DFT results

[r²SCAN ΔSCF on r²SCAN+rVV10 geometries] silanol-terminated SiO2 (α-cristobalite, (101) face) with 4.9 single ≡Si–OH sites per nm², C atom (in C2H7O3Si; bonded to 3 H and O; one of 2 alike) of the adsorbed product of the step O-Si(nPr)(OMe)2* + H2O → O-Si(OH)(OMe)2* + C3H8 (earlier: Si(nPr)(OMe)3 binds at O-H and loses OMe as MeOH), coverage 0.61 × 10¹⁴ cm⁻² (remark: not checked against measurements; the product may have lower forms): core-level C 1s binding-energy shift (relative to C bonded to 3 H and O in gaseous Si(nPr)(OMe)3) = -0.16 eV, initial-state part of the C 1s shift (relative to C bonded to 3 H and O in gaseous Si(nPr)(OMe)3) = 0.42 eV, final-state (screening) part of the C 1s shift (relative to C bonded to 3 H and O in gaseous Si(nPr)(OMe)3) = -0.58 eV